1. RbBeVO4 (Pna2_1, No. 33): r2SCAN shifted to the HSE06 gap RI at 589 nm (along a) 1.86, refractive index n along [010] at λ = 589 nm 1.85, refractive index nc at 589 nm 1.85
2. LaCuOTe (P4/nmm, No. 129): r2SCAN shifted to the HSE06 gap RI at 589 nm (polarization ⊥ c) 3.03, refractive index nc at 589 nm 2.90
3. C6H2N3O7Tl (P2_1/c, No. 14): r2SCAN+rVV10 shifted to the HSE06 gap refractive index n at 13° from [100] (λ = 589 nm) 1.78, RI at 589 nm (10° from the c axis) 2.43, refractive index n along [010] at λ = 589 nm 2.49
4. C10H10O4 (P-1): r2SCAN+rVV10 shifted to the HSE06 gap refractive index n at 29° from [100] (λ = 589 nm) 1.76, RI at 589 nm (6° from the c axis) 2.11, 589 nm refractive index along an indicatrix axis inclined at 19° to b 2.30
5. MgAs2Te4 (R-3m): r2SCAN+rVV10 shifted to the HSE06 gap RI at 589 nm (polarization ⊥ c) 5.61, refractive index nc at 589 nm 6.18
6. CsNaPtSb2 (Cmcm): r2SCAN+rVV10 shifted to the HSE06 gap RI at 589 nm (along a) 3.34, refractive index n along [010] at λ = 589 nm 3.63, refractive index nc at 589 nm 3.80
7. LiCa2LaTe4 (P2/m): r2SCAN+rVV10 shifted to the HSE06 gap refractive index n at 46° from [100] (λ = 589 nm) 2.86, refractive index n along [010] at λ = 589 nm 2.88, RI at 589 nm (27° from the c axis) 2.94
8. Li3ScBr6 (C2, No. 5): r2SCAN+rVV10 shifted to the HSE06 gap refractive index n for 589 nm light polarised almost normal to the a–b plane 1.92, refractive index n at 3° from [100] (λ = 589 nm) 1.93, refractive index n along [010] at λ = 589 nm 1.94
9. BiAlV2O8 (P-3m1, No. 164): r2SCAN shifted to the HSE06 gap + spin-orbit coupling RI at 589 nm (polarization ⊥ c) 2.20, refractive index nc at 589 nm 2.27
10. K2AlHF4 (P4/mmm, No. 123): r2SCAN shifted to the HSE06 gap RI at 589 nm (polarization ⊥ c) 1.39, refractive index nc at 589 nm 1.43
11. Na3Gd(CO3)3 (Ama2): r2SCAN shifted to the HSE06 gap RI at 589 nm (along a) 1.59, refractive index n along [010] at λ = 589 nm 1.61, refractive index nc at 589 nm 1.55
12. CaSnO3 (C2/c): r2SCAN shifted to the HSE06 gap refractive index n along [010] at λ = 589 nm 1.94, RI at 589 nm (31° from the c axis) 1.95, refractive index n at 50° from [100] (λ = 589 nm) 1.96